Computed values

Compound	Symmetry	Case	Method	Result
FeLaGe₃	I4mm, no. 107	without spin polarization	r2SCAN	density 7.30 g/cm³; cohesive energy 4.47 eV/atom; states at Fermi level 0.48 per eV per atom
Os₂La₂I	P3̄m1, no. 164	-	r2SCAN+rVV10	density 8.64 g/cm³; energy above competing phases 112 meV/atom; cohesive energy 5.97 eV/atom; states at Fermi level 0.62 per eV per atom